{"compound": "zincblende GeSi", "system": "Nb-for-Ge substitution, ordered configuration, -1 charge state, 2 unpaired spins", "method": "DFT-PBEsol", "remark": "from a small supercell, whose images affect the defect strongly", "Nb self-force constant (same in all directions) [eV/Å²]": 13.5}
{"compound": "zincblende SiC", "system": "Nb-for-Si substitution, charge state +1", "method": "DFT-HSE06", "remark": "from a small supercell, whose images affect the defect strongly", "Nb self-force constant (same in all directions) [eV/Å²]": 30.7}
{"compound": "diamond cubic Si", "space_group": "Fd-3m", "system": "Nb on Si's site, charge +1, Nb relaxed off the site", "method": "DFT-HSE06", "remark": "from a small supercell, whose images affect the defect strongly", "on-site spring constant k_min of niobium in the most compliant direction [eV/Å²]": 7.3, "on-site force constant of Nb along the intermediate principal axis [eV/Å²]": 17.7, "maximum principal value of the onsite force-constant tensor Φii of the niobium atom [eV/Å²]": 17.7}
{"compound": "cubic diamond (C)", "system": "Nb substitutional, -1 charge state with 2 unpaired e⁻", "method": "DFT-r2SCAN", "Nb self-force constant (same in all directions) [eV/Å²]": 40.1}
{"compound": "ZnInGaO₄", "space_group": "R3m", "system": "Nb-for-Zn substitution, ordered approximant, net defect charge +3 e", "method": "DFT-PBEsol", "remark": "its small supercell probably lowers the symmetry", "on-site spring constant k_min of niobium in the most compliant direction [eV/Å²]": 34.3, "on-site force constant of Nb along the intermediate principal axis [eV/Å²]": 42.8, "maximum principal value of the onsite force-constant tensor Φii of the niobium atom [eV/Å²]": 42.8}
{"compound": "monoclinic HfO2", "space_group": "P21/c", "system": "Nb on Hf's site, charge +1", "method": "DFT-r2SCAN", "on-site spring constant k_min of niobium in the most compliant direction [eV/Å²]": 28.1, "on-site force constant of Nb along the intermediate principal axis [eV/Å²]": 28.6, "maximum principal value of the onsite force-constant tensor Φii of the niobium atom [eV/Å²]": 30.0}